chalcopyrite magnesium germanium diphosphide, As atom occupying a P lattice site (As<sub>P</sub>), 1 in 16
functional: SevenNet-l3i5 (machine-learned potential)
energy of substitution: 0.13 eV